Simulation summary

formula  case  theory  remark  result
(001)-oriented monoclinic HfO₂ with an aminated surface of 3.8 NH₂ bridges and 3.8 OH bridges per nm²  reaction [C6H6N]* + MoO2Cl2 → Cl* + [C6H6N]MoO2Cl at a full inhibitor layer of aniline (bound by aniline + NH2* → C6H6N* + NH3; 3.8 per nm²), 10 Pa gas pressure, 1.06 nm² cell  transition-state theory on rev-vdW-DF2//r2SCAN+rVV10  not checked against measurements; an unconfirmed saddle; the slab has a lower form; with estimated vibrations  Arrhenius activation energy referenced to the adsorbed state at 400 °C 1.15 eV; log k (base 10, k in s⁻¹) for the surface reaction from the adsorbed state at 400 °C 3.2; log10 of the backward rate constant (s⁻¹) at 400 °C 7.2; log10 of the reaction probability at 400 °C -11.2
clean (100)-oriented TiN surface  reaction ZrCp(NMe2)3 → Zr(C5H5)(NMe2)2* + NMe2* (ZrCp(NMe2)3 = (cyclopentadienyl)tris(dimethylamido)zirconium) at a full inhibitor layer of butanethiol (bound by BuSH → C4H9S* + ½ H2; 5.6 per nm²), 10 Pa gas pressure, 1.78 nm² cell  transition-state theory on rev-vdW-DF2//r2SCAN+rVV10  not checked against measurements; a surface atom is drawn up, over an unknown barrier; from a constrained structure, not a true saddle; its electronic state is in doubt; the inhibitors move aside, over an unknown barrier; the reference layer relaxed to a lower form; with estimated vibrations  Arrhenius activation energy referenced to the adsorbed state at 250 °C 6.45 eV; log k (base 10, k in s⁻¹) for the surface reaction from the adsorbed state at 250 °C -54.1; log10 of the reaction probability at 250 °C -69.5
W(110) (clean surface)  reaction Hf(OiPr)4 → C12H27HfO4* + H* (by C-H scission; Hf(OiPr)4 = tetraisopropoxohafnium) at a full inhibitor layer of butanethiol (bound by BuSH → C4H9S* + ½ H2; 6.1 per nm²), 10 Pa gas pressure, 1.48 nm² cell  transition-state theory on rev-vdW-DF2//r2SCAN+rVV10  not checked against measurements; from a constrained structure, not a true saddle; the inhibitors move aside, over an unknown barrier; with estimated vibrations  Arrhenius activation energy referenced to the adsorbed state at 250 °C 4.66 eV; log k (base 10, k in s⁻¹) for the surface reaction from the adsorbed state at 250 °C -35.2; log10 of the reaction probability at 250 °C -50.0
Ru(0001) (clean surface)  reaction Hf(NMe2)4 → C8H23HfN4* + H* (by C-H scission; Hf(NMe2)4 = tetrakis(dimethylamido)hafnium) at a full inhibitor layer of butyl(dimethylamino)dimethylsilane (bound by SiMe2(nBu)(NMe2) → SiC8H20N* + ½ H2; 1.9 per nm²), less one molecule per cell,, 10 Pa gas pressure, 1.57 nm² cell  transition-state theory on optB88-vdW//r2SCAN+rVV10  not checked against measurements; a higher saddle may lie on the way; an unconfirmed saddle; the inhibitors move aside, over an unknown barrier; with estimated vibrations  Arrhenius activation energy referenced to the adsorbed state at 250 °C 0.36 eV; log k (base 10, k in s⁻¹) for the surface reaction from the adsorbed state at 250 °C 9.6; log10 of the reaction probability at 250 °C 0.0
a-SiO₂ with a surface OH coverage of 4.1 per nm²  reaction [C8H17O3P]H* + MoO2Cl2 → [C8H17O3P]MoO2Cl* + HCl at a full inhibitor layer of octylphosphonic acid (bound by OctPO3H2 + OH* → PC8H18O3* + H2O; 4.1 per nm²), 10 Pa gas pressure, 1.45 nm² cell  transition-state theory on rev-vdW-DF2//r2SCAN+rVV10  not checked against measurements; an unconfirmed saddle; one patch of a glass that a learned potential made; the slab has a lower form; with estimated vibrations  Arrhenius activation energy referenced to the adsorbed state at 400 °C 0.91 eV; log k (base 10, k in s⁻¹) for the surface reaction from the adsorbed state at 400 °C 4.7; log10 of the reaction probability at 400 °C -9.6